First-principles data

| crystal | space group | case | expt. | functional | remark | result |
|---|---|---|---|---|---|---|
| trigonal GaAlN2 | P3m1 | +3.6% uniaxial strain along [1-100] | - | PBE+D3(BJ) | - | elastic strain energy 12.67 meV per atom; uniaxial stress (tension positive) 10.45 GPa |
| delta′-NbN | - | - | a = 2.967, c = 5.547 Å (δ', anti-NiAs type); NbN (cubic, Fm-3m): density 8.36 g/cm³ (theoretical density) | PBE | - | lattice parameter a 2.982 Å; lattice constant c 5.563 Å; theoretical density 8.286 g cm⁻³; nearest-neighbor distance averaged over all atoms 2.213 Å |
| tetragonal Hf5ZrN6 | P4/mmm | - | - | PBE | doubtful: it includes the strain energy of another functional's geometry | formation energy -1.81 eV atom⁻¹ |
| RuNb2N3 | I4/mmm | - | - | PBE | - | volume 10.7 A^3/atom |